Computed values

Crystal; Case; Functional; Lattice constant a [Å]; Lattice constant c [Å]; Mean distance from the doped site to its 12 nearest neighbours [Å]; Change in volume per atom [%]
D019 WCo₃; W-site Ag (Ag_W), 1 in 6; DFT-r2SCAN; 5.078; 4.136; 2.569; 1.586